{"compound": "MgAgSb", "space_group": "F-43m", "system": "(110) surface, 9.2 Å film", "method": "DFT (r2SCAN)", "remark": "doubtful: it includes the strain energy of another functional's geometry", "surface energy [J/m²]": 0.67}